Simulation summary

r²SCAN+rVV10 run on β-indium(II) selenide, Zn on the In site, 1-in-16 replacement (remark: doubtful) finished: net spin moment of the cell = 0.222 μB, largest spin moment on one atom = 0.016 μB
PW91 run on trigonal Mg3S2Se [P3m1, trigonal], P on the S site (site 2 of 2), 1-in-8 replacement finished: net spin moment of the cell = 1 μB, largest spin moment on one atom = 0.630 μB
DFT (PBE) run on cubic YScF6 [Fm-3m, cubic], Ti on the Y site, 1-in-4 replacement finished: net spin moment of the cell = 1 μB, largest spin moment on one atom = 0.792 μB
DFT-LDA run on tetragonal ordered Hf0.75Zr0.25O2 [P-4m2, tetragonal], Ta on the Hf site (site 1 of 2), Ta doping level: 8.33% finished: net spin moment of the cell = 0.911 μB, largest spin moment on one atom = 0.632 μB
TASK run on triclinic ordered Ge0.75Si0.25 [P-1, triclinic], neutral H in an interstitial position, 32-atom supercell (remark: doubtful: the moment doesn't fit the electron count, so bands are partly filled on this k-mesh) finished: net spin moment of the cell = 0.833 μB, largest spin moment on one atom = 0.110 μB
DFT (PBEsol) run on orthorhombic ordered AlP0.75As0.25 [Amm2, orthorhombic], neutral vacancy on the P sublattice (site 2 of 2), 32-atom supercell finished: net spin moment of the cell = 0.988 μB, largest spin moment on one atom = 0.066 μB
DFT (PBE) run on orthorhombic ordered In0.5Ga0.5S [Pmn21, orthorhombic], neutral vacancy on the Ga sublattice, 32-atom supercell (remark: doubtful) finished: net spin moment of the cell = 0.000 μB, largest spin moment on one atom = 0.000 μB
vdW-DF-cx run on rock-salt magnesium monosulfide [Fm-3m, cubic], As on the S site, As doping level: 12.5% (remark: doubtful) finished: net spin moment of the cell = 0.406 μB, largest spin moment on one atom = 0.121 μB
DFT (PBEsol) run on rhombohedral Li2MgMn3O8 [R-3m, rhombohedral], neutral Li-on-Mn antisite, 28-atom supercell finished: net spin moment of the cell = 12 μB, largest spin moment on one atom = 2.749 μB
DFT-LDA run on argutite (germanium(IV) oxide), neutral vacancy on the Ge sublattice, 24-atom supercell (remark: doubtful: the moment doesn't fit the electron count, so bands are partly filled on this k-mesh) finished: net spin moment of the cell = 3.612 μB, largest spin moment on one atom = 0.480 μB
DFT-LDA run on Ta2O5 [Cmmm], N substituting for O (site 3 of 3), 20% N (remark: doubtful) finished: net spin moment of the cell = 0.143 μB, largest spin moment on one atom = 0.081 μB
DFT-LDA run on Cd2AsBr [R3m], Cu substituting for Cd (3-fold site), 1 in 14 (remark: doubtful) finished: net spin moment of the cell = 0.199 μB, largest spin moment on one atom = 0.035 μB
PBEsol+D3(BJ) run on tetragonal ordered AlP0.25Sb0.25As0.5 [I-4, tetragonal], neutral vacancy on the As sublattice (site 2 of 2), 32-atom supercell (remark: doubtful) finished: net spin moment of the cell = 0.000 μB, largest spin moment on one atom = 0.000 μB
DFT (PBE) run on tetragonal AgInCr2O8 [I-4, tetragonal], neutral Ag-on-Cr antisite (site 2 of 2), 24-atom supercell (remark: doubtful) finished: net spin moment of the cell = 0.976 μB, largest spin moment on one atom = 0.162 μB
HSEsol run on MnS [Fm-3m], Cr substituting for Mn, 25% Cr (remark: not the ground state) finished: net spin moment of the cell = 18.63 μB, largest spin moment on one atom = 4.469 μB
mBJ run on alpha-Si3N4 [P31c], Sb substituting for Si (site 2 of 2), 1 in 12 finished: net spin moment of the cell = 1 μB, largest spin moment on one atom = 0.239 μB